## clean (-111) face of HfO2 in the monoclinic phase, surface Hf atom (bonded to 6 O and H; 0.9 Å below the adsorbate-free surface's top heavy atom) beside reacted B2H6 (rearranged), adsorption density 0.76 nm⁻²
r2SCAN ΔSCF on r2SCAN+rVV10 geometries results
remark: its lab check passed, but had no case like this; its calibration, in a metal, may not carry over; other products may be lower; less sure for a transition metal in a compound
Hf 4f7/2 XPS peak position on a binding-energy scale zeroed at the adsorbate-free surface's vacuum level and calibrated with one measured line: 21.64 eV